Simulation summary

- NbW3SSe7 (#156), at 3 GPa: TASK near-Fermi-level density of states (DOS, window half-width ≈ 0.4 eV) 0.201 states/eV per atom
- GeO (#129): rev-vdW-DF2 onset of the high-absorption region (α ≥ 10/μm) 2.582 eV, reflectance at 589 nm 30.10 %, n at 589 nm 3.425, imaginary part of the refractive index at 589 nm 0.140, n at 193 nm 2.125, imaginary part of the refractive index at 193 nm 1.990; vs measured: GeO (amorphous): refractive index 1.78
- RuPtCoAl3 (#99), +1.5% biaxial strain in the (001) plane: DFT-PBEsol near-Fermi-level density of states (DOS, window half-width ≈ 0.2 eV) 0.336 states/eV per atom, spin polarization near the Fermi level 4.21 %, maximum site-projected spin moment 0.350 μ_B, strain energy per atom 6.030 meV atom⁻¹, mean in-plane normal stress in the tension-positive convention 5.119 GPa
- SrAl2HfO6 (#155): optB88-vdW theoretical minimum direct band gap 3.828 eV
- CaAg6Ge2 (#123), -2% biaxial strain in the (001) plane: hybrid DFT (HSE06) (remark: doubtful) strain energy per atom 4.568 meV atom⁻¹
- ordered Mg0.5Cd0.5Te (#164): r2SCAN+SOC mean atomic volume 27.4 A^3/atom
- InIrF6 (R-3): WC (remark: doubtful: it includes the strain energy of another functional's geometry) heat of formation -1.84 eV per atom
- Nb2MoRu (P4/mmm), on the lattice of Nb2MoCo: TPSS (remark: doubtful) mean carrier speed at the Fermi energy 3.694 10⁵ m/s
- ZrNi2In5 (#139), +0.5% biaxial strain in the (001) plane: PBEsol+DMFT theoretical bandgap energy 0.00 eV
- CsKSeF6 (#149): PBEsol+D3(BJ) mean atomic volume 21.3 A^3/atom
- Co2BiSbO6 (#148): PET-OMat-S (machine-learned potential) c44 52.36 GPa, Poisson's ratio from the Hill-averaged bulk and shear moduli 0.301, polycrystalline longitudinal sound velocity 5.484 km/s, transverse sound velocity v_t of the polycrystalline aggregate 2.927 km/s, θ_D from the mean sound velocity 407.9 K
- Pb2MgS3 (#139): DFT-PBEsol theoretical minimum direct band gap 1.029 eV